Simulation summary

Compound; System; Theory; Remark; Result
clean GaAs(001)-β2(2×4); reaction AsH2C(CH3)3(g) → AsHC(CH3)3* + H* (dissociative adsorption) at the two atoms of one dimer (bare As and bare As), the dimer is a top one, 2.55 nm² cell; r2SCAN+rVV10; "this method missed its lab check on barriers; a higher saddle may lie on the way"; "ΔE_TS with reactants at infinite separation as reference 1.62 eV; E_a,rev 0.45 eV"
SiOₓ (amorphous, x = 1.75, cell formula Si₄₀O₇₀); reaction Si-Si + HBr → Si-Br + H-Si of one molecule with one Si-Si bond, at a 2.38 Å bond chosen as representative, where the Si under attack is bound to 3 O and 1 Si and the departing Si to 3 O and 1 Si, the latter's back bonds at 107°, 108° and 118° to the bond; r2SCAN on r2SCAN+rVV10 geometries; "barely checked against measurements; the glass is a bond-switching model; other bonds change too; probably about 0.2 eV too low, to judge by coupled cluster on molecules"; "transition-state energy relative to the gas-phase molecule and pristine glass 1.84 eV; reaction barrier measured from the molecule's most stable state beside the bond 1.39 eV"
Hf₂Si₂O₅N₂ in non-crystalline form; reaction Si-N + HCl → Si-Cl + H-N of one molecule with one Si-N bond, for a single 1.75 Å bond selected for its low transition-state energy, attacked Si coordinated by 2 O and 2 N, leaving N by 3 Si at 110° and 120° to that bond; rev-vdW-DF2 on r2SCAN+rVV10 geometries; "barely checked against measurements; a learned potential made the glass; other bonds change too; probably about 0.2 eV too low, to judge by coupled cluster on molecules; the search is unsure in glasses with a metal; the attacked bond doesn't fully break; a higher saddle may lie on the way"; transition-state energy relative to the gas-phase molecule and pristine glass 1.44 eV
TeO₂ in non-crystalline form; reaction Te-O + H2O → Te-OH + H-O of one molecule with one Te-O bond, one bond selected for low E_TS, r = 2.11 Å, CN(attacked Te) = 4 O, CN(leaving O) = 2 Te, θ(Te–O–Te) = 125°; r2SCAN+rVV10; "barely checked against measurements; a learned potential made the glass; other bonds change too; probably about 0.2 eV too low, to judge by coupled cluster on molecules"; "transition-state energy relative to the gas-phase molecule and pristine glass 0.06 eV; reaction barrier measured from the molecule's most stable state beside the bond 0.60 eV"
Ge(110), with one H on each top Ge atom; etch step (*Ge)(*GeH)2Ge(NH2) + HCl(g) → (*Ge)(*GeH)GeCl(NH2) + *GeH2 (HCl breaking the Ge-Ge chain bond), 1.36 nm² cell; RPBE//r2SCAN+rVV10; "r2SCAN+rVV10 missed its lab check on barriers; a higher saddle may lie on the way"; "saddle-point energy relative to the separated-reactant asymptote 1.75 eV; E_a,rev 0.27 eV"
hydrogenated amorphous silicon-carbon alloy (a-SiC:H) with 42 at.% H (model composition Si₄₀C₄₄H₆₀); reaction Si-C + HBr → Si-Br + H-C of one molecule with one Si-C bond, bond length 1.89 Å, site chosen for a low product, attacked atom Si (4 C), leaving atom C (1 H, 3 Si, at 84°, 113° and 116° to the bond); r2SCAN+rVV10; "barely checked against measurements; the glass is a bond-switching model; probably about 0.2 eV too low, to judge by coupled cluster on molecules"; "transition-state energy relative to the gas-phase molecule and pristine glass 1.61 eV; reaction barrier measured from the molecule's most stable state beside the bond 1.32 eV"
As₂Se₃ in non-crystalline form; reaction Se-Se + HCl → Se-Cl + H-Se of one molecule with one Se-Se bond, one 2.35 Å bond taken as representative, with the attacked Se bonded to 1 Se and 1 As and the leaving Se bonded to 1 Se and 1 As at an angle of 103° to the bond; r2SCAN+rVV10; "barely checked against measurements; a learned potential made the glass; other bonds change too; probably about 0.2 eV too low, to judge by coupled cluster on molecules"; "transition-state energy relative to the gas-phase molecule and pristine glass 1.39 eV; reaction barrier measured from the molecule's most stable state beside the bond 1.56 eV"
non-crystalline SiO₂ with 1 mol of OH per 6 mol of Si (simulation cell Si₃₆O₇₅H₆); reaction Si-OH + H2S → Si-SH + H2O of one molecule with one Si-OH bond, 3 typical bonds, averaged; r2SCAN on r2SCAN+rVV10 geometries; "barely checked against measurements; the glass is a bond-switching model; probably about 0.2 eV too low, to judge by coupled cluster on molecules; at some sites a higher saddle may lie on the way"; "transition-state energy relative to the gas-phase molecule and pristine glass 1.84 eV; reaction barrier measured from the molecule's most stable state beside the bond 1.94 eV"
H-containing amorphous SiBCN (8 at.% H, simulated as Si₂₈B₂₄N₅₄C₈H₁₀); reaction Si-C + CH3OH → Si-OCH3 + H-C of one molecule with one Si-C bond, representative scissile bond of 1.9 Å, attacked Si center bearing 3 N and 1 C, departing C bearing 2 B and 2 Si, angled 99°, 107° and 119° from that bond; r2SCAN+rVV10; "barely checked against measurements; the glass is a bond-switching model; other bonds change too; this glass's gap and easiest reactions may be those of defects; probably about 0.2 eV too low, to judge by coupled cluster on molecules; the highest of 2 saddles"; transition-state energy relative to the gas-phase molecule and pristine glass 6.05 eV
ZrSiO₄ in non-crystalline form; reaction Si-O + H2 → Si-H + H-O of one molecule with one Si-O bond, single site chosen for a low-energy product: bond length 1.67 Å, Si under attack bound to 4 O, departing O bound to 1 Si and 2 Zr with angles of 98° and 105° to that bond; PBE0-D3(BJ) on r2SCAN+rVV10 geometries; "barely checked against measurements; a learned potential made the glass; probably about 0.2 eV too low, to judge by coupled cluster on molecules; the search is unsure in glasses with a metal"; "transition-state energy relative to the gas-phase molecule and pristine glass 1.69 eV; reaction barrier measured from the molecule's most stable state beside the bond 1.80 eV"
silicon (100)-(2×1) with a single chlorine on each dimer atom; "etch step (*Ge)2(*GeCl)SiCl + Cl(g) → (*Ge)(*GeCl)SiCl2 + *Ge• (Cl• breaking the Si-Ge back bond, from the Si side; Ge in place of three of the site's Si neighbours), surface area of 1.18 nm² per cell"; r2SCAN+rVV10; "this method missed its lab check on barriers; its electronic state is in doubt; semilocal DFT tends to lower or remove radicals' barriers; the saddle covers only part of the step; the saddle may be that of another motion; without the halogen atom's spin-orbit coupling"; saddle-point energy relative to the separated reactants -1.06 eV
hydroxylated m-HfO₂(-111) surface with 2.3 nm⁻² terminal OH, 2.3 nm⁻² bridging OH and 2.3 nm⁻² H₂O; reaction O-H* + Hf(NEtMe)4 → O-Hf(NEtMe)3* + HNEtMe (first ligand exchange), in-plane supercell area of 1.31 nm²; HSE06-D3(BJ)//r2SCAN+rVV10; r2SCAN+rVV10 missed its lab check on barriers; "saddle-point energy relative to the reactant asymptote -1.57 eV; reverse barrier from the adsorbed products 0.22 eV"